formula & system & method & remark & log10(rate on TiN(100) / rate on SiO$_2$) at 250 °C & log10(rate on TiN(100) / rate on SiO$_2$) at 400 °C & log10(rate on TiN(100) / rate on SiO$_2$) at 550 °C \\
\hline
pristine TiN(100) against an amorphous SiO$_2$ surface carrying 4.1 OH groups per nm² & initial uptake of MoCl5 after the inhibitor pyridine (100 Pa; a layer with a one-molecule gap in each cell wherever it stays), precursor at 10 Pa & transition-state theory on r2SCAN+rVV10 (no better than guessing on published processes) & this method missed its lab check on sticking probabilities; first steps on ideal surfaces, not a film's selectivity; one patch of a glass that a learned potential made; the slab has a lower form; this approach missed its lab check on selectivity; uptake on SiO2 may be too low; uptake on TiN(100) may be too high & 1.0 & 1.8 & 2.2 \\